Computed values

crystal; case; theory; remark; log10 of the site-normalized net reaction rate in s⁻¹ at 150 °C, with competing channels neglected; log10 of the site-normalized net reaction rate in s⁻¹ at 250 °C, with competing channels neglected; log10 of the site-normalized net reaction rate in s⁻¹ at 350 °C, with competing channels neglected; log10 of the site-normalized net reaction rate in s⁻¹ at 450 °C, with competing channels neglected
amorphous HfO2 with 6.7 OH per nm²; "reaction C7H18NO3Si* + H* → C7H19NO3Si at a full inhibitor layer of (3-aminopropyl)triethoxysilane (bound by APTES + H* → SiC7H18NO2* + C2H6O; 1.7 per nm²), 1.19 nm² cell"; transition-state theory on r2SCAN+rVV10; "this method missed its lab check on layers' densities and losses; one patch of a glass that a learned potential made; the loss may only thin the layer; the reference surface relaxed to a lower form"; -24.4; -15.4; -9.3; -4.9